Calculated properties

formula  space group  theory  lowest optical-branch frequency at the BZ center (negative for an imaginary mode) [cm^-1]
Sc2CSb  No. 194  DFT (PBEsol)  60.42
MgCd2SbClI2  No. 6  DFT (PBEsol)  23.26